Nb₄InSnC₂ (P6̄m2) by r²SCAN → V_zz(In) -21.2 ×10²¹ V/m², (V_xx − V_yy)/V_zz at the In site 0.00, absolute value of eQV_zz/h at the indium nucleus 395 MHz, highest In NQR frequency 65.8 MHz, V_zz(Sn) -25.4 ×10²¹ V/m², (V_xx − V_yy)/V_zz at the Sn site 0.00